Simulation summary

formula & space group & system & method & result \\
\hline
CsNaSn2Sb2 & P-3m1 & - & DFT-HSE06 & electronic DOS in a window of about ±0.2 eV centered on the Fermi energy 0.434 states/eV per atom \\
Ti$_2$AgAl$_3$ & Cmmm & (010) in-plane biaxial strain of -1.5% & TM & electronic DOS in a window of about ±0.2 eV centered on the Fermi energy 0.474 states/eV per atom; E(ε) − E(0) 5.392 meV/atom; ⟨σ$_∥$⟩ (tension positive) -3.515 GPa \\